[PBE] VSeTe, freestanding sheet, +1% uniaxial strain along a shortest lattice vector (remark: doubtful: the gap is so narrow that the bands may be inverted): effective mass of electrons = 0.51 mₑ
[LDA] Mg2TiGeO6 (R3), -3% biaxial strain in the (0001) plane, other dimensions held: computed min. direct gap = 3.537 eV